Simulation summary

the gas-phase reaction SiH2(NEt2)2 → SiH2(NHEt)(NEt2) + C2H4 was studied in r2SCAN-D4//PBE0-D3(BJ) (remark: not checked against measurements), where its ΔH^‡(298 K), single step equals 275.2 kJ mol⁻¹.
The reaction Hf(NEtMe)4 → Hf(NEtMe)3* + NEtMe* (Hf(NEtMe)4 = tetrakis(ethylmethylamido)hafnium) on bare a-Al2O3 (1.11 nm² surface unit cell, gas-phase pressure of 10 Pa) was studied in transition-state theory on optB88-vdW//r2SCAN+rVV10 (remark: r2SCAN+rVV10 missed its lab check on sticking probabilities; an unconfirmed saddle; crowded by its periodic images; one patch of a glass that a learned potential made; with estimated vibrations), where its log10 of the rate constant of the reverse reaction in s⁻¹ at 250 °C equals 12.3.
A missing indium atom (v_In) in bixbyite In2O3 in Ia-3, #206 (on In bonded to 6 O at 2.19 Å on average, magnetization 0 μB per cell at charge -1 and 1 μB per cell at charge -2, not the lowest-energy form at charge -1) was studied in hybrid DFT (HSE06) (remark: one charge is never the lowest (negative U); a lower electronic state was found; the carrier changes its orbital on the way; the host also self-traps holes; such barriers missed their lab check, and real ones can be far lower), where its classical hole capture barrier at charge -2 from the configuration coordinate diagram equals 0.10 eV and its Marcus hole-capture barrier, q = -2 equals 0.09 eV.
Within HSE06-D3//r2SCAN+rVV10, pyrrole adsorbed on 4H-SiC(0001), with one OH on each top Si atom (molecular adsorption, coverage 1.02 nm⁻²) (remark: not checked against measurements; an idealized termination) is found to have an E_ad (negative values indicate attraction to the surface) of -0.45 eV.
Mg/Si co-substituted wurtzite GaN with cation-site fractions of 16.7% Mg and 16.7% Si (stress-free, Ga32Mg8Si8N48 SQS supercell, one configuration) was studied in r2SCAN+rVV10, where its ECN(N) equals 3.7 and its average length of bonds to N equals 1.904 angstrom.
a free-standing (-101) slab of monoclinic (P21/c) HfO2 with 5 cation layers (clean slab) was studied in r2SCAN+rVV10 (remark: not checked against measurements; the k-mesh can miss a band edge), where its mean electron affinity χ of the two faces, referenced to the bulk conduction band minimum equals 2.58 eV.
Within DFT-PBEsol, monoclinic P21/c HfO2 with 18.8% cation-site Ga doping and 4.69% of O sites vacant for charge compensation (stress-free, Hf26Ga6O61 SQS supercell, one configuration) (remark: not checked against measurements) is found to have a total energy difference with respect to the polar Pca2_1 polymorph of -78.3 meV per formula unit.
Within r2SCAN with HSE06 band edges, phosphorus incorporated on the scandium sublattice (P_Sc) in bixbyite Sc2O3 (at the 8a Wyckoff position with 6 O nearest neighbours, average distance 2.12 Å) (remark: a further charge may be stable) is found to have a q_max (stable charge states) of 2 e and a minimum stable charge state of 0.00 e.
Within DFT-PBEsol, scandium-doped wurtzite AlN (16.7% of cation sites) ((0001) film, biaxial strain ε = +3%, one quasi-random cation arrangement in an Al40Sc8N48 cell) (remark: the same calculation in r2SCAN+rVV10 missed its lab check) is found to have an ion-clamped dielectric constant perpendicular to c of 5.07 and an ε_∞,∥ of 5.37.
Within PBE0-D3(BJ)//ωB97X-D3(BJ), gaseous Sb(vinyl) (name: vinylantimony) (remark: the singlet is spin-contaminated, so the true gap is probably about twice this) is found to have a singlet energy relative to the triplet (without ZPE) of 0.28 eV.
Within PBEsol ΔSCF on r2SCAN+rVV10 geometries, a C atom (in C2H5Zn; bonded to 3 H and C) of reacted ZnEt2 (split into C2H5Zn (on Cu) and C2H5 (on Cu)) on adsorbate-free Cu(111) (θ = 0.67 nm⁻²) (remark: not checked against measurements; other products may be lower) is found to have a C 1s CLS (reference: C bonded to 3 H and C in gas-phase Et2Zn, work function φ of the adsorbate-free surface added) of -1.17 eV.
Within r2SCAN+rVV10, a neutral Zn atom on Ga's site in clean GaN(10-10) (1.32 nm² cell) (remark: this method missed its lab check; a carrier lies partly on the slab's underside) is found to have a segregation energy from the 6th layer to the outermost layer, negative when segregation is favoured of -1.13 eV, a 6th-to-2nd-layer segregation energy, negative when segregation is favoured of 0.03 eV, a segregation energy from the sixth atomic layer to the third atomic layer, negative if favourable of -0.32 eV and an energy of the atom in the fourth layer relative to the sixth layer of -0.06 eV.
An N atom (bonded to 1 H at 1.01 Å and 2 Si at 1.71 to 1.74 Å; 2.9 Å into the amorphous Si3N4 from the interface) in a stack of SiO2 film on Si3N4 was studied in PBEsol ΔSCF on HSE06 geometries (remark: atoms' shifts narrowly missed their lab check; one small model of the interface), where its E_B − ⟨E_B⟩ for N 1s (average taken inside the amorphous Si3N4) equals 0.32 eV, its initial-state (IS) term of the N 1s core-level shift (CLS) with the mean line inside the amorphous Si3N4 taken as zero equals -0.13 eV and its final-state term of ΔE_B(N 1s) relative to the mean line inside the a-Si3N4 equals 0.45 eV.
A C atom (bonded to H, 2 C and Ru, and to Ru of the surface; one of 2 alike) of intact adsorbed (benzene)(1,3-cyclohexadiene)ruthenium on bare RuAl(110) (coverage 1.00 per nm²) was studied in RPBE ΔSCF on r2SCAN+rVV10 geometries (remark: its lab check passed, but had no case like this; partly dissociated, with a bond stretched by over 18%; at best metastable, as a reacted form is lower), where its Fermi-referenced C 1s XPS binding energy calibrated to a single measured peak equals 285.01 eV.
a missing copper atom on the C2/m CuAl(001) surface terminated by both aluminum and copper (ideal bulk cut, most stable termination, unit cell with β = 125°) was studied in RPBE (remark: the same calculation in r2SCAN missed its lab check on pure metals' adatoms; a lower path may exist), where its energy barrier to migration at right angles to [0-10] equals 1.48 eV and its sum of formation and migration energies for diffusion across [0-10], stoichiometric composition at 300 °C equals 1.70 eV.
The coherent twin interface on the (111) plane in GaAs in F-43m, #216 (rotation-type twin, normal tensile strain ε_⊥ = 3%, enthalpy at the fixed stress of that strain) was studied in LDA on r2SCAN geometries (remark: not checked against measurements), where its planar fault energy equals 18.8 mJ/m².